Simulation summary

compound  system  theory  remark  result
H-terminated GaN(000-1)  reaction SiH2Cl2(g) + H* → SiH2Cl* + HCl(g) (exchange with a surface group; the molecule's Cl atom bonds to the surface group's H atom, and the rest of the molecule stays on the surface) at a surface N atom, 0.75 ML H coverage, 1.05 nm² surface cell  HSE06-D3(BJ)//r²SCAN+rVV10  not checked against measurements; the products lie above the transition state; the saddle covers only part of the step  activation barrier (from the adsorbed state) 0.11 eV; transition-state energy (relative to the separated reactants) -1.87 eV; overall barrier (largest rise from any state to a later one, desorption included) 2.09 eV
amorphous SiO2 with 2.1 OSiMe3 and 2.1 OH per nm²  etch step (*O)3Si(OH) + HF(g) + HF(g) → (*O)2SiF(OH) + *OH + HF(g) (HF breaking the Si-O back bond, with a second HF as the proton's relay), at the Si that starts bonded to O at 1.60, O at 1.61, O at 1.62 and O at 1.65 Å, whose 1.60 Å bond breaks, 1.45 nm² cell  RPBE//r²SCAN+rVV10  r2SCAN+rVV10 missed its lab check on barriers; a higher saddle may lie on the way; one patch of a glass that a learned potential made; one site of one small amorphous model  activation barrier (from the adsorbed state) 1.52 eV; transition-state energy (relative to the separated reactants) 1.22 eV; reverse barrier (from the adsorbed products) 0.23 eV
H-terminated Si(100)-(2×1) (one H per dimer atom)  etch step (*Si)2(*SiH)Si• + CH3Cl(g) → (*Si)2(*SiH)SiCl + CH3(g) (the dangling bond taking Cl from CH3Cl), 1.18 nm² supercell  rev-vdW-DF2//r²SCAN+rVV10  r2SCAN+rVV10 missed its lab check on barriers; semilocal DFT tends to lower or remove radicals' barriers  activation barrier (from the adsorbed state) 0.25 eV; transition-state energy (relative to the separated reactants) 0.00 eV; reverse barrier (from the adsorbed products) 0.47 eV; overall barrier (largest rise from any state to a later one, desorption included) 0.25 eV
α-phase AlF3(11-20)  ligand transfer F* + SiHCl(CH3)2 → Cl* + SiHF(CH3)2, which hands Cl to a top Al atom (originally bonded to 5 F), surface unit cell of 1.39 nm²  HSE06-D3(BJ)//r²SCAN+rVV10  r2SCAN+rVV10 missed its lab check on barriers; a lower path may exist  activation barrier (from the adsorbed state) 0.83 eV; transition-state energy (relative to the separated reactants) -0.19 eV; reverse barrier (from the adsorbed products) 0.48 eV
(100) LiF surface  ligand transfer F* + BCl3 → Cl* + BFCl2, which hands Cl to a top Li atom (originally bonded to 5 F), surface unit cell of 1.18 nm²  r²SCAN+rVV10  this method missed its lab check on barriers; a lower path may exist; the saddle may be that of another motion  activation barrier (from the adsorbed state) 0.54 eV; transition-state energy (relative to the separated reactants) -0.27 eV; reverse barrier (from the adsorbed state) 0.43 eV
GaAs (110) surface, otherwise clean  reaction H* + H* → H2(g) (recombinative desorption) at two bonded surface atoms (Ga-H and N-H), surface cell area 1.35 nm²  r²SCAN+rVV10  this method missed its lab check on barriers  activation barrier 1.96 eV; reverse barrier (from the adsorbed products) 0.87 eV
hydroxylated (0001) surface of hexagonal La2O3 with 10.0 OH groups per nm²  reaction O-H* + Ti(NMe2)4 → O-Ti(NMe2)3* + HNMe2 (first ligand exchange), surface cell area 1.20 nm²  HSE06-D3(BJ)//r²SCAN+rVV10  r2SCAN+rVV10 missed its lab check on barriers  activation barrier (from the adsorbed state) 0.28 eV; transition-state energy (relative to the separated reactants) -1.26 eV; reverse barrier (from the adsorbed products) 0.83 eV; overall barrier (largest rise from any state to a later one, desorption included) 0.28 eV
Si0.5Ge0.5(100) p(2×2), clean, with buckled (asymmetric) dimers  etch step SF4(g) → F (on 1 Si) + SF3 (on 1 Ge) (SF4 breaking its S-F bond), 1.22 nm² supercell  r²SCAN+rVV10  not checked against measurements; no saddle was found; one random arrangement of the alloy; the barrier from the intact adsorbed state is unknown  activation barrier (from the start of the path) 0.00 eV
Ge(111), with one H on each top Ge atom  reaction Ge-H* + AlMe3 → Ge-AlMe2* + CH4 (ligand exchange on a hydrogen-ended surface), 1.25 nm² cell  rev-vdW-DF2//r²SCAN+rVV10  not checked against measurements  activation barrier (from the adsorbed state) 0.78 eV; transition-state energy (relative to the separated reactants) 0.34 eV; reverse barrier (from the adsorbed products) 1.42 eV; overall barrier (largest rise from any state to a later one, desorption included) 0.78 eV
a-Hf2Si2O5N2  reaction Si-O + NH3 → Si-NH2 + H-O of one molecule with one Si-O bond, one 1.59 Å bond selected for a low-lying TS, attacked Si [3 O, 1 N], leaving O [1 Si, 1 Hf], angle 132° to the bond  rev-vdW-DF2 on r²SCAN+rVV10 geometries  barely checked against measurements; a learned potential made the glass; other bonds change too; probably about 0.2 eV too low, to judge by coupled cluster on molecules; the search is unsure in glasses with a metal; the highest of 3 saddles; includes the molecule's move from another atom, where it may react more easily  activation barrier (from the molecule's lowest state beside the bond) 1.77 eV
hydroxylated bixbyite In2O3(111), with 3.4 bridging OH per nm²  reaction O-GaMe2* + H2O → O-GaMe(OH)* + CH4 (co-reactant's ligand exchange; following O-H* + GaMe3 → O-GaMe2* + CH4; the grafted Ga is bonded to one O and one OH of the surface), 1.78 nm² cell  HSE06-D3(BJ)//r²SCAN+rVV10  r2SCAN+rVV10 missed its lab check on barriers; the barrier may be largely the molecule's release from another site  activation barrier (largest rise from a minimum to a saddle) 1.40 eV
GaSb (110) surface, otherwise clean  reaction PH3(g) + Cl* → PH2* + HCl(g) (exchange with a surface group; the molecule's H atom bonds to the surface group's Cl atom, and the rest of the molecule stays on the surface) at a surface Ga atom, with an H-terminated Sb neighbour, 1.58 nm² supercell  ωB97M-V//r²SCAN+rVV10  not checked against measurements; the saddle may be that of another motion  activation barrier (from the adsorbed state) 1.18 eV; transition-state energy (relative to the separated reactants) 0.20 eV; reverse barrier (from the adsorbed products) -0.06 eV; overall barrier (largest rise from any state to a later one, desorption included) 1.73 eV
a-InGaZnO4  reaction In-O + NH3 → In-NH2 + H-O of one molecule with one In-O bond, one representative 2.13 Å In–O bond, attacked In bonded to 5 O, leaving O bonded to 1 Ga, 2 Zn and 1 In at 110°, 114° and 116° to the bond  r²SCAN+rVV10  barely checked against measurements; a learned potential made the glass; other bonds change too; probably about 0.2 eV too low, to judge by coupled cluster on molecules; the search is unsure in glasses with a metal; includes the molecule's move from another atom, where it may react more easily  activation barrier (from the molecule's lowest state beside the bond) 2.06 eV
hydroxylated α-Al2O3(0001) surface with 15.3 nm⁻² of bridging OH  reaction O-H* + O-Al(OiPr)2* → (O)2Al(OiPr)* + iPrOH (later ligand exchange; following O-H* + Al(OiPr)3 → O-Al(OiPr)2* + iPrOH; the grafted Al is bonded to one O and two OH of the surface), 1.37 nm² surface cell  HSE06-D3(BJ)//r²SCAN+rVV10  r2SCAN+rVV10 missed its lab check on barriers  activation barrier 0.40 eV; reverse barrier (from the adsorbed products) 0.63 eV; overall barrier (largest rise from any state to a later one, desorption included) 0.89 eV
β-Si3N4(0001) with 6.0 NH2 and 6.0 NH per nm²  etch step (*N)HfF3 + HF(g) + H2O(g) → *NH + HfF4(g) + H2O(g) (HF breaking the last Hf-N back bond, with H2O as the proton's relay; once the site has reacted with 2 HF; Hf in place of the reacting Si atom; the site also has a dative bond to *NH2), 1.50 nm² cell  r²SCAN+rVV10  this method missed its lab check on barriers; a higher saddle may lie on the way  activation barrier (from the adsorbed state) 1.05 eV; transition-state energy (relative to the separated reactants) -0.53 eV; reverse barrier (from the adsorbed products) 1.71 eV; overall barrier (largest rise from any state to a later one, desorption included) 2.78 eV
amorphous AlOF  ligand transfer F* + HCOOH → HCOO* + HF, which hands HCOO to a top Al atom (originally bonded to 4 F and 2 O), surface unit cell of 1.39 nm²  ωB97M-V//r²SCAN+rVV10  r2SCAN+rVV10 missed its lab check on barriers; a higher saddle may lie on the way; one site of one small amorphous model; other bonds change too; the barrier may be largely the molecule's release from another site; the starting site has a lower form  activation barrier (from the adsorbed state) 2.26 eV
pristine (110) facet of AlAs  reaction Sb(CH3)3(g) → Sb(CH3)2* + CH3* (dissociative adsorption; Sb(CH3)2 goes to the As atom and CH3 to the Al atom) at two bonded surface atoms (bare Al and bare As), 1.36 nm² surface cell  rev-vdW-DF2//r²SCAN+rVV10  r2SCAN+rVV10 missed its lab check on barriers; a higher saddle may lie on the way  activation barrier (from the adsorbed state) 1.45 eV; transition-state energy (relative to the separated reactants) 0.34 eV; reverse barrier 1.86 eV
Nb(110) with a terrace F density of 0.8 per nm²  etch step *NbF3 + *F → NbF4(g) (the Nb is an adatom, and takes F from the terrace), surface unit cell of 1.23 nm²  RPBE//r²SCAN+rVV10  not checked against measurements; a higher saddle may lie on the way  activation barrier 0.29 eV; reverse barrier (from the adsorbed products) 0.46 eV
Co(0001) surface, no adsorbates or surface termination groups  reaction WCl5 → WCl4* + Cl* (dissociative adsorption), surface cell area 0.84 nm²  r²SCAN+rVV10  this method missed its lab check on barriers; its electronic state is in doubt  activation barrier (from the adsorbed state) 0.17 eV; reverse barrier 0.23 eV
a-LaAlO3  reaction La-O + H2 → La-H + H-O of one molecule with one La-O bond, at the bond with the lowest TS energy found  r²SCAN+rVV10  barely checked against measurements; a learned potential made the glass; probably about 0.2 eV too low, to judge by coupled cluster on molecules; the search is unsure in glasses with a metal; the attacked bond doesn't fully break  activation barrier (from the molecule's lowest state beside the bond) 0.30 eV
hydrogenated amorphous silicon carbon nitride (SiCN:H) with 21 at.% H (model composition Si46N32C26H28)  reaction Si-C + HCl → Si-Cl + H-C of one molecule with one Si-C bond, at the bond with the lowest TS energy found  PBE0-D3(BJ) on r²SCAN+rVV10 geometries  barely checked against measurements; the glass is a bond-switching model; this glass's gap and easiest reactions may be those of defects; probably about 0.2 eV too low, to judge by coupled cluster on molecules; the molecule may have easier ways to react  activation barrier (from the molecule's lowest state beside the bond) 1.07 eV
C(100)-(2×1):H diamond, singly H-terminated dimer atoms  etch step (*C)2(*CH)CH + I(g) → (*C)2(*CH)C• + HI(g) (I• taking H), surface unit cell of 1.01 nm²  HSE06-D3(BJ)//r²SCAN+rVV10  this method missed its lab check on barriers; no saddle was found; semilocal DFT tends to lower or remove radicals' barriers; the gas has taken charge in one state, which semilocal DFT tends to put too low  activation barrier (from the adsorbed state) 1.72 eV
clean Si(001)-2×1 at an in-plane strain of −3.0%  reaction As (second layer) + Si (top layer) → As (top layer) + Si (second layer) (direct exchange between the top two layers; the two bonded atoms swap places directly, with no adatom or vacancy to help), surface cell area 2.22 nm²  rev-vdW-DF2//r²SCAN+rVV10  not checked against measurements; a bare dimer is flat rather than buckled in some state  activation barrier (largest rise from a minimum to a saddle) 0.90 eV; reverse barrier (largest rise from a minimum to a saddle) 1.83 eV
(100) HfF4 surface  ligand transfer F* + HBr → Br* + HF, which hands Br to a top Hf atom (originally bonded to 6 F), surface unit cell of 1.52 nm²  r²SCAN+rVV10  this method missed its lab check on barriers; a lower path may exist  activation barrier (from the adsorbed state) 0.60 eV; transition-state energy (relative to the separated reactants) -0.10 eV; reverse barrier (from the adsorbed products) 0.21 eV